{"compound": "gaseous SnMe2F2", "system": "name: difluorodimethyltin", "method": "PBE0-D3(BJ)//ωB97X-D3(BJ)", "remark": "not checked against measurements", "vertical ionization energy [eV]": 10.73, "adiabatic ionization energy [eV]": 10.02, "adiabatic electron affinity [eV]": 0.59, "anion vertical detachment energy [eV]": 2.43}